First-principles data

## 3C-silicon carbide, substitutional manganese on the silicon site (Mn(Si)), net magnetization 3 μB (q = 0), 4 μB (q = -1)
HSE06 results
remark: the carrier changes its orbital on the way; such barriers missed their lab check, and real ones can be far lower
classical capture barrier from the configuration-coordinate curves (electron capture at charge 0): 0.04 eV
Marcus capture barrier (electron capture at charge 0): 0.05 eV
Marcus capture barrier (hole capture at charge -1): 1.12 eV

## zinc blende ZnO with Y on 4.17% of the cation sites and compensating vacancies on 2.08% of the cation sites, stress-free, one quasi-random Zn45Y2O48 cell
r2SCAN results
remark: not checked against measurements
lattice constant a: 4.564 Å

## bare GaN(10-10), ordered monolayer of the phosphonic acid C18H39O3P (R-PO(OH)2 → RPO3H* + H*, R = octadecyl, H* on a surface anion)
optB88-vdW on rev-vdW-DF2 geometries results
remark: not checked against measurements; a small difference, which magnifies errors; at one density or more, protons moved, so the layer isn't quite the equation's product
reaction energy per added molecule (on going from 2.43 to 3.04 per nm², negative if favourable): -7.7 eV
reaction energy per added molecule (on going from 3.04 to 4.06 per nm², negative if favourable): -3.9 eV

## Zr (space group P63/mmc), Pd on Zr's site
optB86b-vdW on r2SCAN geometries results
remark: not checked against measurements
solution energy (against bulk Pd): -0.67 eV

## Ga3AlP4 (space group P-43m), platinum at an interstitial site (Pt(i)), ordered alloy
G0W0@r2SCAN + r2SCAN relaxation energies results
remark: a lower state may be missing; spin-orbit coupling matters here, and is left out; less sure for a partly filled d or f shell; not converged with the cell's size; not checked against measurements
transition level above valence band (+1/0): 0.60 eV

## HZO (space group Pc), substitutional lanthanum on the hafnium site (La(Hf)), polar orthorhombic phase, Hf and Zr in alternate (001) planes, charge +2, spin 3/2, about C1 symmetry, nucleus: Zr with 7 O at 2.03 to 2.28 Å, 8.26 Å from the atom with the most spin
PBEsol on HSE06 geometries results
remark: a lower, rearranged state exists; the defect's images may have set the spin's place
quadrupole coupling eQVzz/h of ⁹¹Zr: 22.5 MHz
net spin on the atom (in its Voronoi cell): 0.008 electrons

## alpha-cristobalite SiO2 (101) surface carrying 4.9 × 10¹⁴ single silanols/cm², band of the Si-O stretch of O bonded to Mg and Si (one mode per cell) at the reacting site after the step Mg-O-H* + HfCl4 → Mg-O-HfCl3* + HCl (earlier: MgCp2 binds at O-H and loses Cp as CpH, then H2O replaces the grafted group's Cp with OH, releasing CpH), in-plane cell area of 1.6 nm²
r2SCAN+rVV10 results
remark: the product may have lower forms
mean length of the stretching bonds: 1.571 Å
Cartesian force constant between the bond's two atoms (along the bond): 36.6 eV/Å²

## aqueous oxidation of the Ge-Ge bond of GeH-Ge at a corner of a ten-atom cage cut from germanium and capped with H, as on a (111) face (a cluster model of germanium) by H2O2, 3 additional explicit water molecules, 1 M etchant, single-step oxidation
ωB97M-V/SMD//B3LYP-D4 results
remark: this method missed its lab check
Gibbs energy of the reactant complex relative to the separated reactants (25 °C): 24.6 kJ/mol
Gibbs energy of the product complex relative to the separated reactants (25 °C): -314.2 kJ/mol

## zirconium disilicide (space group Cmcm), calcium diffusion by exchange with a vacancy, Si-site substitution with a V_Si partner, c < a < b setting
PBEsol on r2SCAN geometries results
remark: not checked against measurements
solute-vacancy binding energy (positive if they attract): 1.03 eV

## titanium disilicide (space group Cmcm), beryllium at an interstitial site (Be(i))
r2SCAN results
Bader charge of Be: 1.47 e
magnetic moment of Be: 0 μB
relaxation volume: 9.8 Å³
shortest Be-Si distance: 2.08 Å
shortest Be-Ti distance: 2.70 Å

## lone Pt adatom on Pt(111) precovered with 0.25 ML of S
transition-state theory on PBEsol with r2SCAN+rVV10's prefactor results
remark: not checked against measurements; the added element's arrangement is assumed
rate per path of hopping in the easiest direction (25 °C): 120 s⁻¹
rate per path of hopping in the easiest direction (100 °C): 14000 s⁻¹
rate per path of hopping in the easiest direction (250 °C): 3e+06 s⁻¹
rate per path of hopping in the easiest direction (400 °C): 5.9e+07 s⁻¹

## a-In-Zn-O (cation ratio In:Zn = 1:2), O atom (neighbours Zn at 1.92 Å (which has 4 O), Zn at 1.94 Å (3 O), Zn at 2.05 Å (4 O), In at 2.14 Å (6 O); 2.52 Å from the defect) at an O vacancy (charge 0; the missing O was bonded to 2 In and 2 Zn; nearest metals Zn at 1.7 Å, In at 1.8 Å, In at 2.1 Å, Zn at 2.9 Å and Zn at 3.5 Å)
r2SCAN with half a core hole results
remark: such values missed their lab check; a learned potential made the glass; it may ionize in a larger cell
shift of the onset of the O K-edge absorption (relative to the same atom without the defect): -0.31 eV
shift of the centroid of the O K-edge absorption (relative to the same atom without the defect): -0.30 eV

## surface step Rh(COD)* → Rh(cyclo[CCH2CH2CHCHCH2CH2CH])* + H* on Rh(100), cod: 1,5-cyclooctadiene
r2SCAN+rVV10//rev-vdW-DF2 results
remark: this method puts whole depositions too far uphill
reaction energy (each species adsorbed separately): -0.38 eV

## magnesium oxide (space group Fm-3m), substitutional titanium on the magnesium site (Ti(Mg)), net magnetization 0 μB (q = +2), 1 μB (q = +1)
HSE06 results
remark: the carrier changes its orbital on the way; from an extrapolated curve; such barriers missed their lab check, and real ones can be far lower
classical capture barrier from the configuration-coordinate curves (electron capture at charge +2): 0.93 eV

## lithium fluoride (space group Fm-3m), under [110] uniaxial tensile stress
r2SCAN results
remark: past the first instability in r2SCAN
lowest phonon frequency (over a small supercell's wavevectors without the translations, negative if imaginary, at 15% tensile strain): -3.92 THz
lowest phonon frequency (over a small supercell's wavevectors without the translations, negative if imaginary, at 22.5% tensile strain): -6.49 THz

## otherwise hydrogen-terminated Si(110) surface, gain peak (mostly the Ge-H stretch of GeH bonded to Ge and two Si) in the infrared difference spectrum (after less before, reacting groups only, field normal to the surface, 20 cm-1 line width) of the step Si2H6(g) → Si2H5* + H* (at two bonded surface atoms (bare Ge and bare Ge)), in-plane cell area of 1.3 nm²
r2SCAN+rVV10 results
remark: not checked against measurements; the product may have lower forms
infrared intensity gained (per cell, as that of one line of the same height): 9.7 km/mol

## the gas-phase protolysis ZrCl4 + HN(CH3)2 → Zr(N(CH3)2)Cl3 + HCl
CCSD(T)//ωB97X-D3(BJ) results
remark: the same calculation in ωB97M-V missed its lab check on activation energies; the saddle lies below the separated products; its basis overbinds saddles with such heavy atoms, so the barrier is probably too low
activation enthalpy at 298 K (from separated reactants, singlet path): 49.3 kJ/mol

## gaseous Ir(OAc)2, name: bis(acetato)iridium
binary-encounter-Bethe (BEB) theory on G0W0 levels//ωB97X-D3(BJ) results
remark: not checked against measurements
total electron-impact ionization cross section at 10 eV: 0.581 Å²
total electron-impact ionization cross section at 12 eV: 1.52 Å²
total electron-impact ionization cross section at 15 eV: 3.61 Å²
total electron-impact ionization cross section at 20 eV: 8.11 Å²
total electron-impact ionization cross section at 30 eV: 15.0 Å²
total electron-impact ionization cross section at 50 eV: 21.0 Å²

## reaction Ru(cyclo[CCHCHCHCH])(Cp)* → Ru(Cp)* + cyclo[CCHCHCHCH]* on Al/Ru-terminated RuAl(110)
rev-vdW-DF2 results
remark: this method puts whole depositions too far uphill; an adsorbate's ring lies on the surface, and has nearly left its metal
reaction energy (each species adsorbed separately): 0.06 eV

## single Co adatom on the Cu(100) surface alloy with 25 at.% Cr in the outermost layer
r2SCAN+rVV10 results
remark: not checked against measurements; the added element's arrangement is assumed
hopping diffusion barrier in the easiest direction: 0.686 eV
barrier for exchange with a surface atom: 0.902 eV

## Al3Ir (space group P63/mmc), isolated [2-1-10] wire in vacuum, 0.85 nm in diameter,, longitudinal transport at 300 K, one 16-atom Al12Ir4 unit per period
RPBE on rescaled r2SCAN geometries results
remark: not checked against measurements; partly reconstructed from the ideal cut
ballistic conductance: 3.16 G₀
ballistic conductance per cross-sectional area: 0.418 ×10¹⁵ S/m²
ratio to the bulk's ballistic conductance per area: 1.62
ratio to the bulk's conductivity (at the same constant relaxation time): 1.81

## the gas-phase dissociation Mo(vtms)(CO)4⁺ → Mo(vtms)(CO)3 + CO⁺, vtms: vinyltrimethylsilane
ωB97M-V//ωB97X-D3(BJ) results
remark: not checked against measurements; far from the other functionals; a structure keeps a stray imaginary mode
dissociation energy at 0 K: 8.32 eV

## aqueous equilibrium [Sr(C2H6O7P2)(H2O)5] + 2 H2O ⇌ [Sr(C2H5O7P2)(H2O)7]⁻ + H⁺, ligand, in any protonation state: 1-hydroxyethane-1,1-diphosphonate
ωB97M-V/SMD//B3LYP-D4 with 12 explicit outer waters results
remark: this method missed its lab check; the method's mean absolute error on like measurements is 1.6 log units
pKa at 25 °C: 8.0
standard Gibbs energy of reaction at 25 °C: 45.5 kJ/mol

## Ru(0001), with a quarter layer of O in hcp hollows (2×2), C atom (bonded to H and 2 C; one of 4 alike) of intact adsorbed NiCp2, coverage 0.99 per nm²
r2SCAN ΔSCF on r2SCAN+rVV10 geometries results
remark: not checked against measurements; partly dissociated, with a bond stretched by over 18%
core-level C 1s binding-energy shift (relative to C bonded to 4 H in gaseous CH4, after adding the adsorbate-free surface's work function): -2.31 eV
initial-state part of the C 1s shift (relative to C bonded to 4 H in gaseous CH4, after adding the adsorbate-free surface's work function): 1.65 eV
final-state (screening) part of the C 1s shift (relative to C bonded to 4 H in gaseous CH4, after adding the adsorbate-free surface's work function): -3.96 eV